{"compound": "Cu1 Mg2 O6 Te1", "space_group": "P1", "system": "neutral missing O atom (site 6 of 6), 30-atom host supercell", "method": "HSE06", "calculated gap between filled and empty levels [eV]": 2.161, "net spin moment of the cell [μB]": 3, "largest spin moment on one atom [μB]": 0.784}
{"compound": "Na5 O6 Pu1", "space_group": "C2/m", "system": "neutral missing O atom (site 1 of 2), 36-atom host supercell", "method": "HSE06", "calculated gap between filled and empty levels [eV]": 1.330, "net spin moment of the cell [μB]": 5, "largest spin moment on one atom [μB]": 2.624}
{"compound": "Ga8PAs7", "space_group": "R3", "system": "Ge substituting for Ga (site 2 of 4), 1 in 16", "method": "r2SCAN+D3(BJ)-ATM", "calculated gap between filled and empty levels [eV]": 0.000}
{"compound": "Ba2 Hg1 S3", "space_group": "Pnma", "system": "Sb on the S site (site 1 of 3), 1 out of 24", "method": "WC", "calculated gap between filled and empty levels [eV]": 0.287}
{"compound": "Ca3 In1 Na3 P4", "space_group": "P6_3mc", "system": "neutral Ca on the Na site, 44-atom host supercell", "method": "HSE06", "calculated gap between filled and empty levels [eV]": 0.000}
{"compound": "rhombohedral graphite (C)", "space_group": "R-3m", "system": "Cl substituting for C, 3.12% Cl", "method": "LDA", "calculated gap between filled and empty levels [eV]": 0.000}
{"compound": "Cl4 Cs2 O2 U1", "space_group": "C2/m", "system": "neutral missing Cl atom, 36-atom host supercell", "method": "PBEsol+U", "calculated gap between filled and empty levels [eV]": 1.301}
{"compound": "stannite-type Cu2ZnGeSe4", "system": "Cr on the Cu site, 1 out of 8", "method": "r²SCAN", "remark": "doubtful: the moment doesn't fit the electron count, so bands are partly filled on this k-mesh", "calculated gap between filled and empty levels [eV]": 0.000}
{"compound": "Ta3Nb5P8", "space_group": "Amm2", "system": "W substituting for Nb (site 3 of 4), 1 in 10", "method": "HSE06", "remark": "doubtful: the cell isn't fully relaxed", "calculated gap between filled and empty levels [eV]": 0.000}
{"compound": "LaSe2", "space_group": "Pma2", "system": "Sb substituting for Se (site 4 of 4), 1 in 16", "method": "HSE06", "calculated gap between filled and empty levels [eV]": 0.000}
{"compound": "Mn1 O4 Pd1", "space_group": "P2_1/c", "system": "Ag on the Pd site, 1 out of 6", "method": "PBEsol", "remark": "doubtful: it relaxed to a cell whose proportions differ from the given one's by over 8%", "calculated gap between filled and empty levels [eV]": 0.000}
{"compound": "C4 Co1 Hg1 N4 Se4", "space_group": "I-4", "system": "B on the C site, 12.5% B doping", "method": "Hartree-Fock", "calculated gap between filled and empty levels [eV]": 9.198}
{"compound": "Ge7 S3 Se2 Te2", "space_group": "Cm", "system": "neutral Se on the Ge site (site 5 of 7), 42-atom host supercell", "method": "PBEsol", "calculated gap between filled and empty levels [eV]": 0.000}
{"compound": "Fe1 La2 Li1 O6", "space_group": "R-3", "system": "Ge on the O site, 1 out of 24", "method": "HSE06", "remark": "not the ground state", "calculated gap between filled and empty levels [eV]": 1.624, "net spin moment of the cell [μB]": 16, "largest spin moment on one atom [μB]": 3.355}
{"compound": "Pb7 S5 Se1 Te1", "space_group": "Imm2", "system": "neutral interstitial Se, 28-atom host supercell", "method": "B3LYP", "remark": "doubtful: the k-mesh, or the interpolation on it, may be too coarse", "calculated gap between filled and empty levels [eV]": 0.167}
{"compound": "Bi1 Sb2 Te3", "space_group": "P-3m1", "method": "LDA", "calculated gap between filled and empty levels [eV]": 0.066}
{"compound": "Al1 In1 N3 Sc1", "space_group": "P2/m", "system": "Pb on the Al site, 1 out of 4", "method": "PBEsol", "calculated gap between filled and empty levels [eV]": 0.000}
{"compound": "La2 O7 Ti1 Zr1", "space_group": "Imma", "system": "neutral La on the Zr site, 44-atom host supercell", "method": "HSE06", "remark": "doubtful: the k-points may have missed a band edge, or a crossing of bands", "calculated gap between filled and empty levels [eV]": 0.172}
{"compound": "Al3 Ga1 In2 Sb6", "space_group": "P3m1", "system": "neutral missing In atom (site 2 of 2), 36-atom host supercell", "method": "r²SCAN", "remark": "doubtful: the moment doesn't fit the electron count, so bands are partly filled on this k-mesh", "calculated gap between filled and empty levels [eV]": 0.000}
{"compound": "Cu2 F2 H3 K1 O8 P2", "space_group": "C2/m", "method": "r2SCANh", "calculated gap between filled and empty levels [eV]": 2.873, "largest spin moment on one atom [μB]": 0.784}
{"compound": "As4 B1 Ga7 Sb4", "space_group": "P1", "system": "Ge on the As site (site 1 of 4), 1 out of 8", "method": "N12", "calculated gap between filled and empty levels [eV]": 0.000}
{"compound": "α-K2ZnBr4", "system": "neutral missing Zn atom, 28-atom host supercell", "method": "PBE0", "calculated gap between filled and empty levels [eV]": 2.986}
{"compound": "As3 Ga4 Sb1", "space_group": "P1", "system": "Si on the Ga site (site 8 of 8), 1 out of 16", "method": "HSE06", "calculated gap between filled and empty levels [eV]": 0.000}
{"compound": "Al1 As2 Ga2 Sb1", "space_group": "Pm", "method": "optPBE-vdW", "calculated gap between filled and empty levels [eV]": 0.042}
{"compound": "Ba1 Pt1 Sr1", "space_group": "F-43m", "method": "HSE06", "calculated gap between filled and empty levels [eV]": 0.000}
{"compound": "TaNbAsP", "space_group": "P1", "method": "r2SCAN+D3(BJ)", "calculated gap between filled and empty levels [eV]": 0.000}
{"compound": "As2 Zn1", "space_group": "P2_1/c", "system": "Sb on the Zn site (site 2 of 2), 1 out of 8", "method": "HSE06", "calculated gap between filled and empty levels [eV]": 0.000}
{"compound": "stannite Cu2HgGeS4", "space_group": "I-42m", "system": "Ti substituting for Hg, 1 in 5", "method": "r2SCANh", "calculated gap between filled and empty levels [eV]": 0.675}
{"compound": "Mg3 Se4 Te2 Zn3", "space_group": "P3m1", "system": "Sb on the Te site (site 1 of 2), 1 out of 6", "method": "HSE06", "calculated gap between filled and empty levels [eV]": 0.000}
{"compound": "MgSnFeF6", "space_group": "C2", "system": "neutral F vacancy (site 1 of 3), 27-atom cell", "method": "HSE06", "calculated gap between filled and empty levels [eV]": 1.998, "net spin moment of the cell [μB]": 11, "largest spin moment on one atom [μB]": 3.558}
{"compound": "β-BaV2P4O14", "method": "HSE12s", "calculated gap between filled and empty levels [eV]": 4.310, "largest spin moment on one atom [μB]": 1.655}
{"compound": "Cd2SSe", "space_group": "I41/amd", "method": "MS0", "calculated gap between filled and empty levels [eV]": 0.102}